DFT results

Ag3RuO3F3 (space group R3)
functional: r2SCAN
Curie transition temperature: 106 K
mean-field ordering temperature: 134 K
Θ_CW: 134 K
magnon energy bandwidth: 47 meV

Sc4CTe2Se (space group P2/m)
functional: r2SCAN
carbon electric field gradient (V_zz): -0.67 ×10²¹ V/m²
η of the EFG at C: 0.19
selenium electric field gradient (V_zz): 4.49 ×10²¹ V/m²
η of the EFG at Se: 0.86